Calculated properties

When Ga-site B complexed with Ga-site Al in wurtzite GaN (charge +1, Cs symmetry, local vibrational mode: the 2nd highest of 10 found about its light atoms) is calculated with r2SCAN meta-GGA (remark: further local modes may be missing), the Δω_harm (¹¹B→¹⁰B at defect B) is 29.8 1/cm.